Computed values

Compound; System; Functional; Remark; Result
rutile-phase TiO2 with 1 substitutional Sn on the Ti sublattice per 8-formula-unit supercell; (110) film, -2% biaxial strain, space group C2/m, ideal rutile axes with a ≤ b; PBEsol on r²SCAN+rVV10 geometries; not checked against measurements; "mean Born effective charge of Ti along a 5.92 e; mean Born effective charge of Ti along b 5.92 e; mean Born effective charge of Ti along c 7.24 e; mean Born effective charge of Sn along a 4.72 e; mean Born effective charge of Sn along b 4.72 e; mean Born effective charge of Sn along c 5.17 e"
perovskite SrTiO3 with 1 Zn for Ti and 2 Ta for Ti in 4 formula units; lowest arrangement found, stress-free, space group P1, pseudocubic axes a ≤ b ≤ c; PBEsol on r²SCAN+rVV10 geometries; not checked against measurements; "mean Born effective charge of Ti along a 6.91 e; mean Born effective charge of Ti along b 6.81 e; mean Born effective charge of Ti along c 6.99 e; mean Born effective charge of Zn along a 2.84 e; mean Born effective charge of Zn along b 2.87 e; mean Born effective charge of Zn along c 2.84 e"
La/P co-substituted anatase TiO2 with 1 La and 1 P on the Ti sublattice per 8 f.u.; most stable arrangement identified, P1 cell fully relaxed at 0 GPa, ideal anatase axis convention with a ≤ b; PBEsol on r²SCAN+rVV10 geometries; "not checked against measurements; the anatase cell is probably only metastable; the anatase cell is partly reconstructed"; "mean Born effective charge of Ti along a 5.99 e; mean Born effective charge of Ti along b 5.02 e; mean Born effective charge of Ti along c 4.81 e; mean Born effective charge of La along a 4.77 e; mean Born effective charge of La along b 4.30 e; mean Born effective charge of La along c 4.36 e"
a (101) superlattice of rutile TiO2 and HfO2; 2 and 1 cation planes in turn, stress-free, space group P21/c, the ideal rutile cell's axes; PBEsol on r²SCAN+rVV10 geometries; "not checked against measurements; the rutile cell can't hold a distortion that may lower it"; "mean Born effective charge of Ti along a 6.00 e; mean Born effective charge of Ti along b 6.22 e; mean Born effective charge of Ti along c 6.79 e; mean Born effective charge of Hf along a 5.44 e; mean Born effective charge of Hf along b 5.47 e; mean Born effective charge of Hf along c 7.48 e"
(Lu, Ta) co-doped rutile TiO2 with 1 Lu and 1 Ta on Ti sites in 8 formula units; most stable of the configurations tested, unstressed, monoclinic Cm, axes as in ideal rutile with a ≤ b; PBEsol on r²SCAN+rVV10 geometries; not checked against measurements; "mean Born effective charge of Ti along a 5.85 e; mean Born effective charge of Ti along b 5.85 e; mean Born effective charge of Ti along c 6.93 e; mean Born effective charge of Lu along a 4.24 e; mean Born effective charge of Lu along b 4.24 e; mean Born effective charge of Lu along c 5.20 e"
rutile TiO2 with 2 Sb for Ti and 2 N for O in 8 formula units; lowest arrangement found, stress-free, space group Imm2, the ideal rutile cell's axes a ≤ b; PBEsol on r²SCAN+rVV10 geometries; not checked against measurements; "mean Born effective charge of Ti along a 5.94 e; mean Born effective charge of Ti along b 5.94 e; mean Born effective charge of Ti along c 7.00 e; mean Born effective charge of Sb along a 5.30 e; mean Born effective charge of Sb along b 5.30 e; mean Born effective charge of Sb along c 6.25 e"
lutetium- and fluorine-doped TiO2 anatase (1 Lu in place of titanium and 1 F in place of oxygen in 8 formula units); lowest arrangement found, stress-free, space group Cmm2, the ideal anatase cell's axes a ≤ b; PBEsol on r²SCAN+rVV10 geometries; not checked against measurements; "mean Born effective charge of Ti along a 6.10 e; mean Born effective charge of Ti along b 6.45 e; mean Born effective charge of Ti along c 5.54 e; mean Born effective charge of Lu along a 3.54 e; mean Born effective charge of Lu along b 4.20 e; mean Born effective charge of Lu along c 4.20 e"
rutile TiO2; (110) film strained 50% of the way to the lattice of MoO2, space group Imma, the ideal rutile cell's axes a ≤ b; PBEsol on r²SCAN+rVV10 geometries; not checked against measurements; "mean Born effective charge of Ti along a 5.80 e; mean Born effective charge of Ti along b 5.80 e; mean Born effective charge of Ti along c 7.53 e; mean Born effective charge of O along a -2.90 e; mean Born effective charge of O along b -2.90 e; mean Born effective charge of O along c -3.77 e"
perovskite SrTiO3 with 2 Sc substituting for Ti and 1 O vacancy per 8 formula units; most favorable arrangement found, cell and ions relaxed, space group P1, referred to pseudo-cubic axes a ≤ b ≤ c; PBEsol on r²SCAN+rVV10 geometries; not checked against measurements; "mean Born effective charge of Ti along a 6.35 e; mean Born effective charge of Ti along b 6.46 e; mean Born effective charge of Ti along c 5.49 e; mean Born effective charge of O along a -2.94 e; mean Born effective charge of O along b -2.98 e; mean Born effective charge of O along c -2.78 e"
perovskite CaTiO3 with 2 Ta substituting for Ti and 1 Ca vacancy per 8 formula units; most favorable arrangement found, cell and ions relaxed, space group P1, referred to pseudo-cubic axes a ≤ b ≤ c; PBEsol on r²SCAN+rVV10 geometries; not checked against measurements; "mean Born effective charge of Ti along a 6.88 e; mean Born effective charge of Ti along b 6.65 e; mean Born effective charge of Ti along c 6.41 e; mean Born effective charge of O along a -3.06 e; mean Born effective charge of O along b -3.00 e; mean Born effective charge of O along c -2.98 e"
Ca/Ta co-substituted anatase TiO2 with 1 Ca and 2 Ta on the Ti sublattice per 8 f.u.; most stable arrangement identified, P1 cell fully relaxed at 0 GPa, ideal anatase axis convention with a ≤ b; PBEsol on r²SCAN+rVV10 geometries; not checked against measurements; "mean Born effective charge of Ti along a 6.04 e; mean Born effective charge of Ti along b 6.01 e; mean Born effective charge of Ti along c 5.25 e; mean Born effective charge of Ta along a 7.88 e; mean Born effective charge of Ta along b 7.28 e; mean Born effective charge of Ta along c 6.57 e"
r-TiO2 (rutile phase); (110) film at -0.5% biaxial strain, space group Imma, the ideal rutile cell's axes a ≤ b; PBEsol on r²SCAN+rVV10 geometries; "not checked against measurements; its symmetry isn't settled"; "mean Born effective charge of Ti along a 6.28 e; mean Born effective charge of Ti along b 6.28 e; mean Born effective charge of Ti along c 7.63 e; mean Born effective charge of O along a -3.14 e; mean Born effective charge of O along b -3.14 e; mean Born effective charge of O along c -3.81 e"
anatase TiO2:Zr (6 Zr_Ti per 8 f.u.); space group P-1, single quasi-random configuration, relaxed stress-free cell, referred to ideal anatase axes with a ≤ b; PBEsol on r²SCAN+rVV10 geometries; not checked against measurements; "mean Born effective charge of Ti along a 5.89 e; mean Born effective charge of Ti along b 6.04 e; mean Born effective charge of Ti along c 5.04 e; mean Born effective charge of Zr along a 5.65 e; mean Born effective charge of Zr along b 5.65 e; mean Born effective charge of Zr along c 5.24 e"
r-TiO2 (rutile phase); (111)-oriented film, pseudomorphic on IrO2, C2/m symmetry, axes of the ideal rutile cell with a ≤ b; PBEsol on r²SCAN+rVV10 geometries; "not checked against measurements; its symmetry isn't settled"; "mean Born effective charge of Ti along a 6.14 e; mean Born effective charge of Ti along b 6.14 e; mean Born effective charge of Ti along c 7.41 e; mean Born effective charge of O along a -3.07 e; mean Born effective charge of O along b -3.07 e; mean Born effective charge of O along c -3.71 e"
(Ga, Ta) co-doped rutile TiO2 with 1 Ga and 1 Ta on Ti sites in 16 formula units; lowest arrangement found, stress-free, space group Fmmm, the ideal rutile cell's axes a ≤ b; PBEsol on r²SCAN+rVV10 geometries; not checked against measurements; "mean Born effective charge of Ti along a 6.18 e; mean Born effective charge of Ti along b 6.18 e; mean Born effective charge of Ti along c 7.46 e; mean Born effective charge of Ta along a 6.93 e; mean Born effective charge of Ta along b 6.93 e; mean Born effective charge of Ta along c 8.98 e"
rutile TiO2 with 1 Ti replaced by Mg and 2 interstitial hydrogen in a supercell of 8 formula units; most stable of the configurations tested, unstressed, monoclinic Cm, axes as in ideal rutile with a ≤ b; PBEsol on r²SCAN+rVV10 geometries; not checked against measurements; "mean Born effective charge of Ti along a 5.39 e; mean Born effective charge of Ti along b 5.59 e; mean Born effective charge of Ti along c 6.80 e; mean Born effective charge of Mg along a 2.45 e; mean Born effective charge of Mg along b 2.34 e; mean Born effective charge of Mg along c 2.57 e"